Simulation summary

r2SCAN+rVV10 predicts that CsIF (space group R-3m) has a calculated band gap of 2.52 eV.
r2SCAN gives CaPt4Ge2 (space group I4/mcm) (no spin) a calculated band gap of 0.00 eV.
r2SCAN+U+rVV10 gives Mn2FeCl6 (space group C2/m) a calculated band gap of 3.16 eV.
r2SCAN gives RhAgCd2H2 (space group P4/mmm) a calculated band gap of 0.00 eV.
r2SCAN gives Ba2FeSnO6 (space group Cm) a calculated band gap of 0.85 eV.
r2SCAN+rVV10 predicts that HfOCl2 (space group P21/m) has a calculated band gap of 4.33 eV.
HSE06 gives K2Pb2S3 (space group I213) a calculated band gap of 2.23 eV.
r2SCAN gives Bi4CuCoO8 (space group P2/c) a calculated band gap of 0.64 eV.
PBE predicts that VSb (space group Cmcm) has a calculated band gap of 0.00 eV.
r2SCANh predicts that LiInS2 (space group Cm) has a calculated band gap of 2.61 eV. In experiments on LiInS2 (Pna21), the band gap is 3.57 eV (298 K).
HSE06 predicts that BiTeBr (space group Pnma) has a calculated band gap of 1.81 eV. As measured, BiTeBr (P3m1) has a band gap of 0.62 eV.
PBE predicts that CaIrSn2 (space group Cmcm) has a calculated band gap of 0.00 eV.
DD-r2SCANH predicts that Li2B4O7 (space group Pmn21) has a calculated band gap of 10.07 eV. In experiments on Li2B4O7 (I41cd), the optical gap is 7.3 eV (absorption edge).
HSE06 predicts that RbLaMg4As4 (space group C2/c) has a calculated band gap of 1.74 eV.
HSE06 predicts that SiPS2 (space group P2/m) has a calculated band gap of 2.17 eV.
r2SCAN gives Ti2Al3B4 (space group P3m1) a calculated band gap of 0.00 eV.
r2SCAN predicts that Na2NiCoO4 (space group P2/c) has a calculated band gap of 0.48 eV.
GW (G₀W₀@r2SCAN) predicts that Rb2MgSbI (space group P4/nmm) (start: r²SCAN) has a calculated band gap of 2.14 eV.
r2SCAN predicts that ScOI (space group Pmmn) has a calculated band gap of 2.25 eV.
HSEsol predicts that Cs2SnAs2 (space group Ibam) has a calculated band gap of 1.62 eV.
r2SCAN predicts that Ba2SbTe (space group C2/m) has a calculated band gap of 0.28 eV.
HSE06 gives InAsF6 (space group R-3m) a calculated band gap of 5.25 eV.
HSE06 predicts that Sr2GaOsO6 (space group P4/mmm) has a calculated band gap of 2.55 eV.
HSE06 gives AuCl (space group I41/amd) a calculated band gap of 3.26 eV.